First-principles data

According to the study of adsorption in HSE06 (starting from r2SCAN's structures), the (0001) surface plane of Al1 Zn1 (R-3m) has an adsorption energy of Cl by HSE06 of -0.64 eV.

According to the study of adsorption in HSE06 (starting from r2SCAN's structures), the (010) surface plane of Ge4 Ti5 (Pnma) has an adsorption energy of Cl by HSE06 of -2.12 eV.

According to the study of adsorption in HSE06 (starting from r2SCAN's structures), the (210) surface plane of Ni1 P1 Ta1 (Pnma) has an adsorption energy of Cl by HSE06 of -1.60 eV, an adsorption energy of OH by HSE06 of -1.24 eV and an adsorption energy of Cl less that of OH by HSE06 of -0.36 eV.